DFT results

1. monoclinic ScMo5 (C2/m), biaxial ε∥ = +1.5%, (001) plane: SevenNet-0 (machine-learned potential) strain energy Es 2.562 meV per atom, average of the two in-plane principal stresses (tension taken as positive) 1.720 GPa
2. MgHgS2 (R-3m), -0.5% biaxial strain in the (0001) plane: r2SCAN strain energy Es 0.289 meV per atom, average of the two in-plane principal stresses (tension taken as positive) -0.390 GPa
3. BaGaAlSe4 (P4/nbm), +0.75% biaxial strain in the (001) plane: MACE-MPA-0 (machine-learned potential) strain energy Es 0.530 meV per atom, average of the two in-plane principal stresses (tension taken as positive) 0.367 GPa
4. alpha-gallium mononitride, biaxial ε∥ = +2%, (10-10) plane: r2SCAN strain energy Es 10.82 meV per atom, average of the two in-plane principal stresses (tension taken as positive) 7.673 GPa
5. cubic boron monoarsenide, ε_[110] = +0.8%, uniaxial: GFN1-xTB (tight binding) strain energy Es 0.822 meV per atom, σ (uniaxial, tension positive) 2.467 GPa
6. InAlPAs (R3m), -0.5% biaxial strain in the (0001) plane: r2SCAN strain energy Es 0.617 meV per atom, average of the two in-plane principal stresses (tension taken as positive) -0.803 GPa
7. coesite (silicon(IV) oxide), biaxial ε∥ = -1.2%, (100) plane: PBEsol strain energy Es 2.103 meV per atom, average of the two in-plane principal stresses (tension taken as positive) -2.382 GPa
8. rhombohedral PbSnSSe (R-3m), -3% biaxial strain parallel to (0001), zero out-of-plane strain: PBEsol strain energy Es 19.67 meV per atom, average of the two in-plane principal stresses (tension taken as positive) -4.304 GPa
9. In2AlGaP3As (Cm), +1% biaxial strain in the (010) plane, other dimensions held: r2SCAN strain energy Es 2.608 meV per atom, average of the two in-plane principal stresses (tension taken as positive) 1.736 GPa
10. beta-silver tetraiodocadmate (I-42m), biaxial ε∥ = -2.4%, (100) plane: PBEsol strain energy Es 2.339 meV per atom, average of the two in-plane principal stresses (tension taken as positive) -0.453 GPa
11. monoclinic HgSb2Se2Cl2 (C2/m), biaxial ε∥ = +0.8%, (001) plane: PET-OMAD-S+D3(BJ) (machine-learned potential) strain energy Es 0.585 meV per atom, average of the two in-plane principal stresses (tension taken as positive) 0.438 GPa
12. orthorhombic ordered In0.25Al0.75N (Amm2), ε_[100] = -0.8%, uniaxial: r2SCAN strain energy Es 0.708 meV per atom, σ (uniaxial, tension positive) -2.269 GPa
13. trigonal Zn6S3Se2Te (P3m1), +1.5% biaxial strain parallel to (0001), zero out-of-plane strain: SevenNet-l3i5+D3(BJ) (machine-learned potential) strain energy Es 4.344 meV per atom, average of the two in-plane principal stresses (tension taken as positive) 2.034 GPa
14. tetragonal MgCu2Ga (P4/mmm), shear strain of +1.2% between the [100] and [001] directions: SevenNet-l3i5 (machine-learned potential) (remark: doubtful: it relaxed to a cell whose proportions differ from the given one's by over 8%) strain energy Es 0.225 meV per atom, shear component of the stress tensor 0.418 GPa
15. trigonal Sn3GeS2Se6 (P3m1), +2.4% strain along [1-100], no Poisson relaxation: r2SCAN+D3(BJ) strain energy Es 5.004 meV per atom, σ (uniaxial, tension positive) 2.644 GPa
16. tetragonal ordered Ge0.25Si0.75 (P-4m2), +2.4% strain along [100], no Poisson relaxation: PBEsol strain energy Es 6.231 meV per atom, σ (uniaxial, tension positive) 3.957 GPa
17. chalcopyrite silver indium disulfide, ε_[100] = +2%, uniaxial: SevenNet-0 (machine-learned potential) strain energy Es 0.733 meV per atom, σ (uniaxial, tension positive) 0.468 GPa
18. rhombohedral BaSrAsI (R3m), biaxial ε∥ = +1.6%, (11-20) plane: PBEsol strain energy Es 2.854 meV per atom, average of the two in-plane principal stresses (tension taken as positive) 0.810 GPa
19. monoclinic Sr3Al2As4 (C2/c), biaxial ε∥ = +0.75%, (100) plane: PET-OMat-S (machine-learned potential) strain energy Es 0.795 meV per atom, average of the two in-plane principal stresses (tension taken as positive) 0.619 GPa
20. tetragonal Sc2AlN3 (I4/mmm), biaxial ε∥ = -1%, (001) plane: MACE-MPA-0 (machine-learned potential) strain energy Es 2.383 meV per atom, average of the two in-plane principal stresses (tension taken as positive) -3.664 GPa
21. rock-salt ZnO (Fm-3m), +0.75% biaxial strain in the (110) plane: PBEsol strain energy Es 0.627 meV per atom, average of the two in-plane principal stresses (tension taken as positive) 2.201 GPa
22. SiGe9 (I-4m2), -1.6% uniaxial strain along [110]: LDA strain energy Es 1.862 meV per atom, σ (uniaxial, tension positive) -1.709 GPa
23. Sn3Si7 (I-4m2), -0.5% biaxial strain in the (001) plane: SevenNet-0 (machine-learned potential) strain energy Es 0.290 meV per atom, average of the two in-plane principal stresses (tension taken as positive) -0.388 GPa
24. elemental silicon-III, biaxial ε∥ = -1%, (001) plane: SCC-DFTB (tight binding) strain energy Es 2.604 meV per atom, average of the two in-plane principal stresses (tension taken as positive) -2.278 GPa
25. tetragonal CaSnS2 (P4/mmm), biaxial ε∥ = -1.5%, (001) plane: optB88-vdW strain energy Es 5.337 meV per atom, average of the two in-plane principal stresses (tension taken as positive) -2.449 GPa
26. monoclinic In3GaP2Sb2 (C2), biaxial ε∥ = +2%, (100) plane: r2SCAN strain energy Es 5.673 meV per atom, average of the two in-plane principal stresses (tension taken as positive) 1.558 GPa
27. orthorhombic tantalum monoboride (TaB) (Cmcm), shear strain of +3% between the [100] and [010] directions: MACE-MPA-0 (machine-learned potential) strain energy Es 8.133 meV per atom, shear component of the stress tensor 7.659 GPa
28. Pb3SnO6 (R-3), +1% uniaxial strain along [11-20]: PBEsol strain energy Es 0.592 meV per atom, σ (uniaxial, tension positive) 1.329 GPa
29. corundum-type indium sulphide, -3% biaxial strain parallel to (11-20), zero out-of-plane strain: r2SCAN strain energy Es 24.47 meV per atom, average of the two in-plane principal stresses (tension taken as positive) -6.293 GPa
30. monoclinic In3GaAs3Sb (Pm), ε_[001] = +0.75%, uniaxial: PBEsol strain energy Es 0.365 meV per atom, σ (uniaxial, tension positive) 0.552 GPa
31. trigonal Rh3Zn2Sb (P-3m1), ε_[11-20] = +3%, uniaxial: HSE06 (remark: doubtful) strain energy Es 8.599 meV per atom
32. Mg3Cd3Se2Te4 (P3m1), +0.5% biaxial strain in the (0001) plane: LDA strain energy Es 0.378 meV per atom, average of the two in-plane principal stresses (tension taken as positive) 0.376 GPa